| Formula | Case | Method | Remark | Result |
|---|---|---|---|---|
| (101)-oriented alpha-cristobalite SiO₂ with 4.9 Q3 Si-OH surface sites per nm² | band of the O-H stretch of hydrogen-bonded OH bonded to Si (the higher in wavenumber of 2 such; one mode per cell) at the reacting site after the step O-SiH2I* + H2O → O-SiH2(OH)* + HI (earlier: SiH2I2 binds at O-H and loses I as HI), simulation cell of 1.6 nm² | PBEsol | not checked against measurements; the product may have lower forms | infrared intensity (per cell, field normal to the surface) 160 km/mol |
| bare Si(001) slab with the (2×1) reconstruction | band of the Ge-H stretch of GeH bonded to three Si (one mode per cell) at the reacting site after the step SiH4(g) → SiH3* + H* (at neighbouring atoms of two dimers in one row (bare Ge and bare Ge)), simulation cell of 2.4 nm² | rev-vdW-DF2 | not checked against measurements; the product may have lower forms | infrared intensity (per cell, field normal to the surface) 18 km/mol |
| β-Si₃N₄(0001) covered with NH₂ (6.0 nm⁻²) and NH (6.0 nm⁻²) | band of the wag of NH2 bonded to Si (3 modes per cell), simulation cell of 1.5 nm² | PBEsol | not checked against measurements; less sure, as it couples to atoms that were held; rough, from few k-points | infrared intensity (per cell, summed over both in-plane directions) 2.4 km/mol |